Simulation summary

According to HSE, Sm<sub>2</sub>Ge<sub>2</sub>O<sub>7</sub> (C2/m) has a volumetric mass density of 5.68 g/cm³ and an energy above the lowest-energy combination of other phases of 9 meV/atom.

At the r²SCAN level, Mn<sub>2</sub>Pt<sub>5</sub>Zn (P4/mmm) shows a volumetric mass density of 16.20 g/cm³, an energy above the lowest-energy combination of other phases of 21 meV/atom, an E<sub>coh</sub> of 5.13 eV per atom and an electronic density of states at the Fermi level N(E<sub>F</sub>) of 0.44 per eV per atom.

At the r2SCAN+rVV10 level, Hf<sub>2</sub>Pt<sub>3</sub> (Cmcm) shows a volumetric mass density of 18.00 g/cm³, an energy above the lowest-energy combination of other phases of 11 meV/atom, an E<sub>coh</sub> of 7.53 eV per atom and an electronic density of states at the Fermi level N(E<sub>F</sub>) of 0.43 per eV per atom.

According to r²SCAN, MoPd<sub>7</sub> (Fm-3m) has a volumetric mass density of 11.69 g/cm³, an energy above the lowest-energy combination of other phases of 103 meV/atom, an E<sub>coh</sub> of 4.28 eV per atom and an electronic density of states at the Fermi level N(E<sub>F</sub>) of 1.14 per eV per atom.

According to r2SCAN+rVV10, CuSn<sub>2</sub>As<sub>3</sub> (Cc) has a volumetric mass density of 5.77 g/cm³, an energy above the lowest-energy combination of other phases of -27 meV/atom, an E<sub>coh</sub> of 3.47 eV per atom and an electronic density of states at the Fermi level N(E<sub>F</sub>) of 0.01 per eV per atom.

At the r²SCAN level, Hf2ZnC (P63/mmc) shows a volumetric mass density of 11.08 g/cm³, an energy above the lowest-energy combination of other phases of 96 meV/atom and an electronic density of states at the Fermi level N(E<sub>F</sub>) of 0.43 per eV per atom.

At the r2SCAN+U level, delafossite CuFeO<sub>2</sub> shows a volumetric mass density of 5.48 g/cm³ and an energy above the lowest-energy combination of other phases of 7 meV/atom. As measured, CuFeO2 (R-3m) has a density of 5.41 g/cm³ (delafossite, natural mineral).

At the r2SCAN+rVV10 level, VMo<sub>2</sub>O<sub>6</sub> (P4<sub>2</sub>/mnm) shows a volumetric mass density of 5.93 g/cm³, an energy above the lowest-energy combination of other phases of 29 meV/atom, an E<sub>coh</sub> of 6.09 eV per atom and an electronic density of states at the Fermi level N(E<sub>F</sub>) of 0.31 per eV per atom.

At the r²SCAN level, NdRhCu (Imma) shows a volumetric mass density of 9.65 g/cm³, an energy above the lowest-energy combination of other phases of 20 meV/atom and an electronic density of states at the Fermi level N(E<sub>F</sub>) of 0.29 per eV per atom.

At the r²SCAN level, NbGeH (P-6m2) shows a volumetric mass density of 7.48 g/cm³, an energy above the lowest-energy combination of other phases of -38 meV/atom, an E<sub>coh</sub> of 4.58 eV per atom and an electronic density of states at the Fermi level N(E<sub>F</sub>) of 0.19 per eV per atom.

At the r²SCAN level, Mg<sub>3</sub>Ag (P6<sub>3</sub>/mmc) shows a volumetric mass density of 3.79 g/cm³, an energy above the lowest-energy combination of other phases of 20 meV/atom, an E<sub>coh</sub> of 2.11 eV per atom and an electronic density of states at the Fermi level N(E<sub>F</sub>) of 0.29 per eV per atom.

According to r2SCAN+U, Ti<sub>3</sub>VO<sub>8</sub> (C222) has a volumetric mass density of 3.90 g/cm³ and an energy above the lowest-energy combination of other phases of 109 meV/atom.

At the r²SCAN level, Sr<sub>4</sub>Ru<sub>3</sub>O<sub>12</sub> (Pmn2<sub>1</sub>) shows a volumetric mass density of 5.79 g/cm³, an energy above the lowest-energy combination of other phases of 12 meV/atom, an E<sub>coh</sub> of 5.22 eV per atom and an electronic density of states at the Fermi level N(E<sub>F</sub>) of 0.28 per eV per atom.

According to r²SCAN, Ti<sub>3</sub>Sn<sub>7</sub>O<sub>20</sub> (Cmmm) has a volumetric mass density of 6.18 g/cm³, an energy above the lowest-energy combination of other phases of 30 meV/atom and an E<sub>coh</sub> of 5.40 eV per atom.

At the r2SCAN+rVV10 level, Na<sub>2</sub>DyCl<sub>5</sub> (Pnma) shows a volumetric mass density of 3.54 g/cm³ and an energy above the lowest-energy combination of other phases of 0 meV/atom.

According to r2SCAN+rVV10, Ag<sub>5</sub>Te<sub>3</sub> (I4/mcm) has a volumetric mass density of 7.86 g/cm³, an energy above the lowest-energy combination of other phases of 64 meV/atom, an E<sub>coh</sub> of 2.93 eV per atom and an electronic density of states at the Fermi level N(E<sub>F</sub>) of 0.15 per eV per atom. Experimentally, Ag5Te3 (stützite, P6/mmm) has a density of 8.18 g/cm³ (calculated from cell, X-ray cell).

According to r2SCAN+U, CaMnSnO<sub>4</sub> (Imma) has a volumetric mass density of 4.81 g/cm³ and an energy above the lowest-energy combination of other phases of 52 meV/atom.

At the r2SCAN+rVV10 level, AuInTe<sub>2</sub> (I-42m) shows a volumetric mass density of 7.06 g/cm³, an energy above the lowest-energy combination of other phases of 8 meV/atom and an E<sub>coh</sub> of 3.14 eV per atom.

According to r²SCAN, Ti<sub>10</sub>O<sub>13</sub> (C2/m) has a volumetric mass density of 4.98 g/cm³, an energy above the lowest-energy combination of other phases of 43 meV/atom, an E<sub>coh</sub> of 6.64 eV per atom and an electronic density of states at the Fermi level N(E<sub>F</sub>) of 0.35 per eV per atom.

According to r²SCAN, K<sub>2</sub>Ta<sub>3</sub>Cl<sub>9</sub> (C2/m) has a volumetric mass density of 4.29 g/cm³, an energy above the lowest-energy combination of other phases of -33 meV/atom and an E<sub>coh</sub> of 4.41 eV per atom.

According to r²SCAN, CaTh<sub>4</sub>Bi<sub>5</sub> (Immm) has a volumetric mass density of 9.76 g/cm³, an energy above the lowest-energy combination of other phases of 0 meV/atom, an E<sub>coh</sub> of 4.57 eV per atom and an electronic density of states at the Fermi level N(E<sub>F</sub>) of 0.54 per eV per atom.

According to r²SCAN, YMgZn<sub>2</sub> (Fm-3m) has a volumetric mass density of 5.19 g/cm³, an energy above the lowest-energy combination of other phases of -23 meV/atom, an E<sub>coh</sub> of 2.56 eV per atom and an electronic density of states at the Fermi level N(E<sub>F</sub>) of 0.31 per eV per atom.

At the r2SCAN+rVV10 level, La2Te (Pnma) shows a volumetric mass density of 6.80 g/cm³, an energy above the lowest-energy combination of other phases of 95 meV/atom, an E<sub>coh</sub> of 4.80 eV per atom and an electronic density of states at the Fermi level N(E<sub>F</sub>) of 0.74 per eV per atom.

According to r²SCAN, Y3ThAs4 (Cmmm) has a volumetric mass density of 6.54 g/cm³, an energy above the lowest-energy combination of other phases of 1 meV/atom, an E<sub>coh</sub> of 5.50 eV per atom and an electronic density of states at the Fermi level N(E<sub>F</sub>) of 0.22 per eV per atom.

At the r2SCAN+rVV10 level, YZr2Sn (Fm-3m) shows a volumetric mass density of 6.95 g/cm³, an energy above the lowest-energy combination of other phases of 415 meV/atom, an E<sub>coh</sub> of 5.06 eV per atom and an electronic density of states at the Fermi level N(E<sub>F</sub>) of 1.15 per eV per atom.

According to r²SCAN, EuAl<sub>2</sub>S<sub>4</sub> (Cccm) has a volumetric mass density of 3.44 g/cm³, an energy above the lowest-energy combination of other phases of -67 meV/atom and an E<sub>coh</sub> of 4.69 eV per atom.

At the r2SCAN+rVV10 level, BaCdF<sub>4</sub> (I4<sub>1</sub>/amd) shows a volumetric mass density of 5.66 g/cm³, an energy above the lowest-energy combination of other phases of 70 meV/atom and an E<sub>coh</sub> of 4.49 eV per atom.

At the r²SCAN level, ZrMoP (P-62m) shows a volumetric mass density of 7.57 g/cm³, an energy above the lowest-energy combination of other phases of -35 meV/atom, an E<sub>coh</sub> of 5.98 eV per atom and an electronic density of states at the Fermi level N(E<sub>F</sub>) of 0.38 per eV per atom.

At the r²SCAN level, Ba3Ga2O6 (Cmc21) (no spin) shows a volumetric mass density of 5.83 g/cm³ and an E<sub>coh</sub> of 5.21 eV per atom.

At the r2SCAN+U level, Sr3Fe3NbSi2O14 (P321) shows a volumetric mass density of 4.33 g/cm³ and an energy above the lowest-energy combination of other phases of 13 meV/atom.

At the optB86b-vdW level, BaAl (R-3m) shows a volumetric mass density of 3.39 g/cm³, an energy above the lowest-energy combination of other phases of 50 meV/atom and an electronic density of states at the Fermi level N(E<sub>F</sub>) of 0.48 per eV per atom. In the lab, BaAl (phase not stated) shows a density of 3.924 g/cm³ (X-ray density).

At the r2SCAN+U+rVV10 level, AlCrCl<sub>6</sub> (C2) shows a volumetric mass density of 2.73 g/cm³ and an energy above the lowest-energy combination of other phases of -2 meV/atom.